Simulation summary

1. CsNd2Ag3Te5 [Cmcm], (150) surface: r2SCAN+rVV10 (remark: perhaps lowered by a distortion) surface energy σ 0.42 J/m2
2. LaMg2Si2 [P4/mmm], (102) surface: r²SCAN surface energy σ 1.19 J/m2
3. TiP2Se6 [R3], (0001) surface: r2SCAN+rVV10 surface energy σ 0.13 J/m2
4. Li13P4N10Br3 [Fm-3m], (111) surface: r²SCAN surface energy σ 0.77 J/m2
5. Be8Sn7GeAs16 [I-4], (114) surface: r²SCAN surface energy σ 0.87 J/m2
6. tetragonal GeS2 [I-42d], (101) surface: r2SCAN+rVV10 surface energy σ 0.69 J/m2
7. Zr2Fe12P7 [P-6], (21-30) surface: r²SCAN surface energy σ 2.02 J/m2
8. MgSnO3 [Cmcm], (001) surface: r²SCAN surface energy σ 1.10 J/m2
9. SrAu2Bi4 [P42/mnm], (211) surface: r2SCAN+rVV10 (remark: perhaps lowered by a distortion) surface energy σ 0.52 J/m2
10. Cs2Au3Bi5 [Ibam], (110) surface: r2SCAN+rVV10 surface energy σ 0.42 J/m2
11. Cu8Sn3GeS12 [P1], (010) surface: r²SCAN surface energy σ 0.43 J/m2
12. Mg3CdS4 [P-4m2], (001) surface: r2SCAN+rVV10 surface energy σ 0.82 J/m2
13. CaTl2Bi [P4/mmm], (001) surface: r2SCAN+rVV10 surface energy σ 0.46 J/m2
14. K2Sn2O3 [I213], (310) surface: r2SCAN+rVV10 (remark: may be polar) surface energy σ 0.72 J/m2
15. K2Zn3Te4 [Ibam], (123) surface: r2SCAN+rVV10 surface energy σ 0.32 J/m2
16. TiPtZn2 [Fm-3m], (311) surface: LDA (remark: perhaps lowered by a distortion) surface energy σ 1.82 J/m2